When orthorhombic Zr3AlN [#63] (ε_[010] = +2%, uniaxial) is calculated with r2SCAN-L, the average DOS within approximately ±0.2 eV of the Fermi level is 0.589 states/eV per atom.
We ran HSE06 on tetragonal Sc4GaN5 [#119] (lattice fixed to that of In4GaN5) and found that its calculated band-gap energy is 3.3 eV.
When RhBi2 (α, P21/c) is measured, the density is 12.06 g/cm³ (powder, 293 K, annealed at 250 C, immersion in CCl4). We ran PBEsol on RhBi2 [C2/m] and found that its volumetric mass density is 11.79 g/cm^3, its mean nearest-neighbour (NN) spacing is 2.765 Å, its a is 12.63 Å, its b lattice parameter is 4.206 Å, its c-axis lattice parameter is 5.685 Å and its conventional-cell β is 103.8 degrees.
We ran HSE06 on PdAgZnAl [F-43m] and found that its single-crystal elastic constant C44 is 70.99 GPa and its Poisson's ratio (Voigt–Reuss–Hill average) is 0.360.
We ran HSE06 on tetragonal AgY3As2Te2 [#115] and found that its calculated min. direct gap is 1.912 eV.
We ran MACE-MPA-0 (machine-learned potential) on hexagonal CsYbS2 [#194] and found that its single-crystal elastic constant C44 is 12.32 GPa, its Poisson's ratio (Voigt–Reuss–Hill average) is 0.418, its longitudinal sound speed in the polycrystalline material is 2.488 km/s, its speed of sound (shear waves, polycrystal) is 0.933 km/s and its elastic Debye temperature θD is 100.4 K.
When orthorhombic KH2OCl [#51] is calculated with DD-PBE0, the calculated min. direct gap is 9.086 eV.
We ran PET-MAD-S 1.6+D3(BJ) (machine-learned potential) on triclinic BaSrCaPbSe4 [#1] and found that its bulk modulus K is 48 GPa.
We ran HSE06 on rhombohedral In4NAs2Sb [#160] (ε_[0001] = -3%, uniaxial) and found that its average DOS within approximately ±0.2 eV of the Fermi level is 0.086 states/eV per atom.
We ran r2SCAN on trigonal Mo3Pt2NiSi3 [#156] and found that its bulk modulus K is 188 GPa.
When tetragonal Cu2CdO4 [#88] is calculated with MACE-MPA-0 (machine-learned potential), the G_VRH is 41.17 GPa, the Young's modulus (Voigt–Reuss–Hill average) is 110.5 GPa, the single-crystal elastic constant C11 is 164.5 GPa, the single-crystal elastic constant C12 is 81.35 GPa, the single-crystal elastic constant C13 is 86.37 GPa and the single-crystal elastic constant C33 is 229.1 GPa.
We ran SCAN on cubic Ag2CaGe [#225] and found that its average DOS within approximately ±0.2 eV of the Fermi level is 0.214 states/eV per atom and its mean carrier speed at the Fermi energy is 8.843 10⁵ m/s.
When rhombohedral CuGaSi2O6 [#146] is calculated with HSE06, the volume per atom is 9 Å^3/atom.
When Al2B2P3Sb [P3m1] (on the lattice of Al2B2P3As) is calculated with PBEsol, the average DOS within approximately ±0.2 eV of the Fermi level is 0.281 states/eV per atom.
We ran HSE06+D3 on monoclinic C7H8As2O2 [#9] and found that its calculated band-gap energy is 1.6 eV.
We ran r2SCAN on Al3Te2Se2 [C2/m] (+0.75% biaxial strain in the (100) plane) and found that its longest Al–X distance (X = first-shell neighbor) is 2.953 Å and its strain component in the direction normal to (100) is -0.393 %.
When GeCl2F3I [Cmce] is calculated with GW (G₀W₀@PBEsol), the calculated band-gap energy is 4.5 eV.
When VSnS3Se [Ima2] (-2% biaxial strain in the (001) plane) is calculated with HSE06, the total magnetic moment per atom is 0.2 μ_B/atom.
When TaNb2Mo3 [P4/mmm] is calculated with r2SCAN, the a is 3.219 Å, the c-axis lattice parameter is 9.641 Å, the volumetric mass density is 10.88 g/cm^3 and the mean nearest-neighbour (NN) spacing is 2.785 Å.
We ran PBEsol+DMFT on monoclinic NiSbSe4 [#12] (under an applied pressure of 0.5 GPa) and found that its calculated band-gap energy is 0.0 eV.
When Hf2TeOH2Br2 [Pm] is calculated with r2SCAN+D3(BJ), the average electron effective mass is 0.79 mₑ.
We ran r2SCAN on orthorhombic SnGeO4 [#65] and found that its calculated min. direct gap is 1.768 eV.
When Pd7Hg [Fm-3m] is calculated with LDA (remark: doubtful), the average DOS within approximately ±0.2 eV of the Fermi level is 1.663 states/eV per atom.
We ran rVV10 on monoclinic Mg3CdHf4Co6 [#6] and found that its average DOS within approximately ±0.4 eV of the Fermi level is 0.848 states/eV per atom.
We ran LDA on a 2D sheet of InGa2TeSe2 and found that its hole conductivity effective mass (directional harmonic mean) is 0.218 mₑ.
We ran r2SCAN on monoclinic LaC2 [#12] and found that its average DOS within approximately ±0.2 eV of the Fermi level is 0.129 states/eV per atom, its G_VRH is 37.80 GPa, its Young's modulus (Voigt–Reuss–Hill average) is 100.2 GPa, its Poisson's ratio (Voigt–Reuss–Hill average) is 0.326, its longitudinal sound speed in the polycrystalline material is 5.041 km/s and its speed of sound (shear waves, polycrystal) is 2.564 km/s.
We ran r2SCAN-L on orthorhombic Sc3InGa2N6 [#38] (remark: doubtful) and found that its average electron effective mass is 0.38 mₑ.
When trigonal Sn2Pb2SSe3 [#156] (under an applied pressure of 3 GPa) is calculated with r2SCAN, the a is 4.967 Å, the c-axis lattice parameter is 11.94 Å, the volumetric mass density is 5.992 g/cm^3, the mean nearest-neighbour (NN) spacing is 2.854 Å, the shortest Pb–X distance (X in the first shell) is 2.868 Å and the longest Pb–X distance (X = first-shell neighbor) is 3.058 Å.
When monoclinic Cd5Mg3S7Te [#8] is calculated with WC, the hole conductivity effective mass (directional harmonic mean) is 0.468 mₑ.
We ran PBEsol+SOC on TiAg2Pt [P4/mmm] and found that its average DOS within approximately ±0.2 eV of the Fermi level is 1.072 states/eV per atom, its highest spin magnetic moment among all atomic sites is 0.663 μB and its magnitude of the largest atomic orbital magnetic moment is 0.023 μB.
When HfMo2Se8 [P-3m1] is calculated with rVV10, the enthalpy of formation is -0.2 eV/atom.
We ran PET-OMat-S (machine-learned potential) on monoclinic HfSnO4 [#12] and found that its volume per atom is 15 Å^3/atom.